Q: What does rev-vdW-DF2 give for the CH3N(CH)CH3 + O → CH3N(C)CH3 + OH reaction with all species adsorbed on Ru(0001)?
A: The carbon-hydrogen distance in the activated complex (bond being broken) is 1.46 Å, the H–O distance in the transition state, forming bond is 1.30 Å, the absolute value of the transition-state imaginary frequency, frozen slab is 1598 cm^-1, the transition-state net Bader charge of the adsorbate is -1.00 e and the ZPE correction to Ea,fwd is -0.16 eV.

Q: What does rev-vdW-DF2 give for the reaction Mo(Cp)* + O* → Mo(cyclo[CCHCHCHCH])* + OH* on Mo(111)?
A: The carbon-hydrogen distance in the activated complex (bond being broken) is 1.58 Å, the H–O distance in the transition state, forming bond is 1.18 Å, the absolute value of the transition-state imaginary frequency, frozen slab is 1274 cm^-1, the transition-state net Bader charge of the adsorbate is -1.08 e and the ZPE correction to Ea,fwd is -0.15 eV.